Simulation summary

- rhombohedral LaAlO3, Cu_{Al}: DD-RSH-CAM (remark: this charge state isn't settled) distance from the Cu atom to its nearest neighbour, O (charge +2) 1.92 Å, displacement of the Cu atom from the lattice site (charge +2) 0.04 Å, distance from the Cu atom to its nearest neighbour, O (charge +1) 1.92 Å, displacement of the Cu atom from the lattice site (charge +1) 0.03 Å, distance from the Cu atom to its nearest neighbour, O (charge 0) 1.94 Å, displacement of the Cu atom from the lattice site (charge 0) 0.00 Å